Task: estimate the r2SCAN+rVV10 result for Pt2In2Te5 in P-3m1.
Answer: D_calc 8.27 g/cm3, decomposition energy ΔEd (compound minus competing phases) 39 meV atom⁻¹, cohesive energy (E_coh) 3.76 eV atom⁻¹ and total DOS at the Fermi energy 0.21 per eV per atom

Q: What does DFT-r2SCAN give for BaGa5Ti3 in Pmma, no. 51 (remark: the magnetic order is undecided)?
A: The largest atomic magnetic moment is 0.16 μB, the volume magnetization μ0M is 0.00 T, the abs(P(EF)) is 0.00 % and the ferromagnetic stabilization energy relative to the lowest competing magnetic order is -1 meV per magnetic atom.